When substitutional silicon on the aluminum site (Si$_\text{Al}$) in orthorhombic AlHg$_2$CuTe$_4$ in No. 31 (Δμ at the growth limit of lowest defect ΔH$_f$) is calculated with r2SCAN+rVV10 with HSE06 band edges, the formation energy with the Fermi level at midgap is 0.55 eV.

When substitutional carbon on the nitrogen site (C$_\text{N}$) in monoclinic ordered Sc$_{0.125}$Ga$_{0.875}$N in No. 8 (2a site at (0.69, 0, 0.0)) is calculated with r2SCAN with HSE06 band edges (remark: further charges may be stable), the charge-state transition level (0/-) referenced to the VBM is 1.12 eV and the charge-state transition level (0/-) under the CBM is 2.26 eV.

We ran r2SCAN with HSE06 band edges on a N-for-S substitution (N_S) in AgDy₃GeS₇ in No. 173 (6c (0.1, 0.58, 0.65)) (remark: further charges may be stable; 4f levels left out) and found that its charge-state transition level (3+/-) referenced to the VBM is 0.40 eV and its charge-state transition level (3+/-) under the CBM is 2.53 eV.

When the orthorhombic MgBaF$_4$ (001) surface in No. 63 (terminated by a half-occupied layer of F, with BaMgF beneath, from the bulk band edges) is calculated with HSE06, the conduction band minimum below the vacuum level is 0.30 eV.

When the (110) surface of half-Heusler ScNiSb in F-43m (ending in ScNiSb over ScNiSb) is calculated with r2SCAN, the calculated E$_g$,surf is 0.36 eV.

When substitutional magnesium on the lanthanum site (Mg$_\text{La}$) in orthorhombic perovskite ScLaO$_3$ is calculated with r2SCAN with HSE06 band edges, the number of unpaired electrons in the +1 charge state is 0.00, the number of unpaired electrons in the 0 charge state is 1 and the number of unpaired electrons in the -1 charge state is 0.00.

When interstitial O in rhombohedral BiAlO3 in R3c is calculated with r2SCAN with HSE06 band edges (remark: further charges may be stable), the luminescence band width at room temperature for capture of a hole by the defect with charge -2 is 0.67 eV.

We ran r2SCAN+rVV10 with HSE06 band edges on a missing gallium atom (v$_\text{Ga}$) in chalcopyrite GaSb$_{0.5}$As$_{0.5}$ and found that its charge-state transition level (2-/3-) referenced to the VBM is 0.61 eV and its charge-state transition level (2-/3-) under the CBM is 0.46 eV.